We ran r2SCAN meta-GGA on monoclinic K2PtRh2O6 in #12 and found that its Vzz at the K nucleus is -3.98 ×10²¹ V/m², its ηQ(K) is 0.08, its magnitude of CQ(K) is 5.80 MHz, its maximum potassium nuclear quadrupole resonance (NQR) frequency is 2.90 MHz, its Vzz at the Rh nucleus is -1.69 ×10²¹ V/m² and its ηQ(Rh) is 0.04. When orthorhombic Ca2InGe in #38 is calculated with r2SCAN meta-GGA (remark: metallic, and in good metals electrons carry most of the heat), the K/G is 1.33, the longitudinal sound velocity is 4.66 km/s, the shear wave velocity is 2.86 km/s, the mean acoustic wave velocity is 3.16 km/s, the Debye temperature TD is 310 K and the minimum phonon thermal conductivity is 0.63 W/mK. When tetragonal La2Ni4SbP3 in #115 is calculated with HSE06 hybrid DFT, the theoretical electronic band gap Eg with SOC included is 0.00 eV. When orthorhombic zirconyl fluoride in #29 is calculated with r2SCAN+rVV10 shifted to the HSE06 gap, the refractive index n (λ → ∞) is 1.79, the high-frequency dielectric constant ε∞ is 3.21, the n at 589 nm is 1.81, the static electronic birefringence is 0.021, the birefringence at a wavelength of 589 nm is 0.022 and the Vd is 50. We ran r2SCAN shifted to the HSE06 gap on orthorhombic Rb2CuCl2F2 in #71 and found that its refractive index n (λ → ∞) is 1.62, its high-frequency dielectric constant ε∞ is 2.61, its n at 589 nm is 1.64, its static electronic birefringence is 0.120, its birefringence at a wavelength of 589 nm is 0.149 and its Vd is 29. We ran r2SCAN meta-GGA on MoPd4Pt4 in I4/mmm and found that its small-sphere absorption in water over the 400–700 nm range is 8.1 μm²/μm³ and its small-sphere absorption in water over the 700–1350 nm range is 2.4 μm²/μm³. When monoclinic Na3PaPu2Te6 in #12 is calculated with r2SCAN+rVV10, the magnetic moment per atom is 1.00 μB/atom. When monoclinic BaSn2S3 in #15 is calculated with r2SCAN+rVV10, the E(VB) − E(VB−1) is 0.13 eV. We ran HSE06 hybrid DFT on trigonal (NH4)2SnF6 in #164 and found that its theoretical direct band gap is 7.85 eV, its theoretical electronic band gap Eg with SOC included is 7.85 eV and its theoretical min. direct gap (incl. SOC) is 7.85 eV. When triclinic Na4CrO4 in #2 is calculated with r2SCAN+U, the bulk modulus B0 is 60 GPa. When Na2CdIrCl8 in P2/m is calculated with r2SCAN+rVV10, the distance to the convex hull is 56 meV atom⁻¹, the atomization energy per atom is 3.12 eV/atom, the calculated density is 3.67 g/cm3 and the formation enthalpy with spin-orbit coupling is -1.325 eV/atom. We ran r2SCAN meta-GGA on monoclinic KLiPbO3 in #11 and found that its distance to the convex hull is 18 meV atom⁻¹, its atomization energy per atom is 3.77 eV/atom, its calculated density is 5.55 g/cm3 and its formation enthalpy with spin-orbit coupling is -1.440 eV/atom. We ran r2SCAN+U on tetragonal BaYFe2O5 in #123 and found that its bulk modulus B0 is 148 GPa. We ran r2SCAN+rVV10 on monoclinic BaSbF in #11 and found that its interband ε2 averaged over 800–2500 nm is 15. When monoclinic Y5BiSe5 in #12 is calculated with r2SCAN+rVV10, the DOS at EF with SOC is 0.31 per eV per atom. We ran r2SCAN meta-GGA on triclinic SrCu(SO4)2 in #2 and found that its CBM effective mass is 22.00 m_0. When triclinic NaMo2O2(PO4)(P2O7) in #2 is calculated with r2SCAN+U, the electron m* at 2° relative to the a axis is 11 m_0. We ran r2SCAN+rVV10 on monoclinic Ba8NiAu2 in #12 and found that its relative change in magnetic moment per unit volumetric strain, (dM/M)/(dV/V) is -0.09 and its B is 12.0 GPa. We ran r2SCAN meta-GGA on tetragonal Fe2IrPd in #123 and found that its wavelength of the dip in R(λ) is 630 nm and its reflectivity at the dip is 60 %. When tetragonal LaZrTiIr2 in #119 is calculated with r2SCAN meta-GGA, the La 5d PDOS at EF (states/eV/La atom) is 1.02, the La 4f PDOS at EF (states/eV/La atom) is 0.075, the Zr 4d PDOS at EF (states/eV/Zr atom) is 0.82, the Ti 3d PDOS at EF (states/eV/Ti atom) is 1.07 and the Ir 5d PDOS at EF (states/eV/Ir atom) is 0.21. We ran r2SCAN meta-GGA on monoclinic YMg9Zn3 in #12 and found that its real part of the relative permittivity at 633 nm is -24 and its absorptive part ε2 of the complex permittivity for 633 nm light is 25. We ran r2SCAN+rVV10 on orthorhombic Fr2PdAs2 in #63 and found that its volume is 34.7 Å³/atom. When orthorhombic Ca2Cu5Ga4 in #69 is calculated with r2SCAN meta-GGA, the mean Bader effective charge QB of Ca is 1.40 e, the mean Bader effective charge QB of Cu is -0.40 e and the mean Bader effective charge QB of Ga is -0.20 e. We ran r2SCAN meta-GGA on tetragonal CmAsO4 in #88 and found that its As 4p PDOS per atom integrated over occupied states is 1.2, its occupied As 4p band center relative to the valence band maximum is -5.14 eV, its O 2p PDOS per atom integrated over occupied states is 4.9 and its occupied O 2p band center relative to the valence band maximum is -2.72 eV.